Computed values

RPBE gives interstitial F at the (10-12) twin boundary in TaN with the WC structure (one solute atom per 0.69 nm²) (remark: not checked against measurements) a segregation energy from an interstitial site in bulk TaN (negative if bound) (most stable site) of -3.17 eV.